Crystal; Symmetry; Theory; Remark; Formation enthalpy [eV atom⁻¹]
Cs2PbS2O8; #166; DFT-LDA; doubtful: it includes the strain energy of another functional's geometry; -1.99